DFT (r2SCAN) gives Ti5Co6Cu (space group No. 71) an elastic constant (C44) of 97.8 GPa, an elastic constant (C55) of 73.1 GPa and an elastic constant (C66) of 101 GPa.
r2SCAN+U predicts that ZnCoF4 (space group C2/c) has an elastic constant (C44) of 26.7 GPa, an elastic constant (C55) of 49.2 GPa, an elastic constant (C66) of 7.0 GPa, an elastic constant (C15) of 9.4 GPa, an elastic constant (C25) of -8.7 GPa and an elastic constant (C35) of -15.2 GPa.
DFT (r2SCAN) predicts that Sr2RhIrO8 (space group P-1) has an elastic constant (C24) of 5.7 GPa, an elastic constant (C25) of 2.8 GPa, an elastic constant (C26) of 25.4 GPa, an elastic constant (C34) of 0.0 GPa, an elastic constant (C35) of -16.2 GPa and an elastic constant (C36) of -3.7 GPa.
DFT (r2SCAN) gives Sr3Pd3Al8 (space group Immm) an elastic constant (C44) of 33.1 GPa, an elastic constant (C55) of 54.6 GPa and an elastic constant (C66) of 40.0 GPa.
DFT (r2SCAN) predicts that Ti2Ag3 (space group No. 129) has an elastic constant (C11) of 147 GPa, an elastic constant (C12) of 126 GPa, an elastic constant (C13) of 101 GPa, an elastic constant (C33) of 165 GPa, an elastic constant (C44) of 74.3 GPa and an elastic constant (C66) of 104 GPa.
DFT (r2SCAN) gives Sc5GeS5 (space group No. 12) an elastic constant (C46) of -1.0 GPa.
DFT (r2SCAN) predicts that Sc2Rh4ZnIn (space group R-3m) has an elastic constant (C11) of 269 GPa, an elastic constant (C12) of 119 GPa, an elastic constant (C13) of 112 GPa, an elastic constant (C33) of 274 GPa, an elastic constant (C44) of 67.8 GPa and an elastic constant (C14) of -9.2 GPa.
DFT (r2SCAN) predicts that Ag2S2O7 (space group P-1) has an elastic constant (C11) of 78.2 GPa, an elastic constant (C12) of 47.2 GPa, an elastic constant (C13) of 23.2 GPa, an elastic constant (C22) of 78.6 GPa, an elastic constant (C23) of 34.7 GPa and an elastic constant (C33) of 50.7 GPa.